Calculated properties

Task: estimate the r2SCAN result for NbPd9Bi2 in P4/mmm, no. 123.
Answer: cell volume per atom 17 A^3/atom

Task: estimate the r2SCAN result for CaPtSi2 in Cmcm, no. 63.
Answer: cell volume per atom 18 A^3/atom